Crystal & Functional & Interface energy [J m⁻²] \\
\hline
NiSi on Si(110), with segregated Sb & DFT (r2SCAN) & 1.40 \\
LaPd₅/diamond(001) stack & DFT (r2SCAN) & 4.11 \\
ZrRh₃/SiGe(001) stack & DFT (r2SCAN) & -0.48 \\
V/AlN(0001̄) stack & DFT (r2SCAN) & 2.04 \\
TaSi₂/Si(001) stack, with segregated Zr & DFT (r2SCAN) & 1.20 \\
CoGa/InP(110) stack & DFT (r2SCAN) & 0.95 \\
BaSi/SiGe(110) stack & DFT (r2SCAN) & 0.41 \\
Mo₃P/F-terminated diamond(001) stack & DFT (r2SCAN) & -2.13 \\
YCu2 on SiGe(001) & DFT (r2SCAN) & -0.87 \\
Zr₅Ge₃/6H-SiC(0001̄) stack & DFT (r2SCAN) & 1.92 \\
Ru on α-Ga2O3(0001) & DFT (r2SCAN) & 2.80 \\
NbAl₃/Si(001) stack & DFT (r2SCAN) & 1.32 \\